Calculated properties

Compound; Case; Method; Remark; CBM weight on N [%]; Exchange splitting of the conduction band minimum (minority minus majority spin) [eV]
crystalline silicon (Fd-3m) with 7.7×10²⁰ cm⁻³ of nitrogen impurities occupying 1.56% of the lattice sites; ordered neutral dopants, r2SCAN lattice parameters of the pristine host, site symmetry 3m, spin-orbit coupling neglected; HSE06 on r2SCAN geometries; "not checked against measurements; another form is close in energy, and other methods may prefer it"; 4.0; -0.147
Si3Ge (P-4m2) with N on 4.17% of the Si sites (1.5×10²¹ cm⁻³); ordered alloy, periodic array of neutral dopants, site beside 4 Si, at the undoped r2SCAN lattice, site symmetry m, no spin-orbit coupling; TASK on r2SCAN geometries; "not checked against measurements; another form is close in energy, and other methods may prefer it"; 0.1; 0.040
nitrogen-doped diamond (Fd-3m, 1.56% of C sites substituted, 2.8×10²¹ cm⁻³); ordered neutral dopants, r2SCAN lattice parameters of the pristine host, site symmetry 3m, spin-orbit coupling neglected; r2SCAN meta-GGA; not checked against measurements; 5.0; -0.245
N-doped SiGe (F-43m, 6.25% of Ge sites substituted, 1.5×10²¹ cm⁻³); ordered alloy, periodic dopants (q = 0, site sym. 3m), undoped r2SCAN cell, w/o SOC; r2SCAN meta-GGA; "not checked against measurements; another form is close in energy, and other methods may prefer it"; 5.5; -0.236
P-4m2 phase of Si3Ge with nitrogen substituted for 2.08% of its silicon atoms (7.5×10²⁰ dopants per cm³); ordered alloy, periodic array of neutral dopants, site beside 4 Si, at the undoped r2SCAN lattice, site symmetry m, no spin-orbit coupling; r2SCAN meta-GGA; not checked against measurements; 0.0; 0.011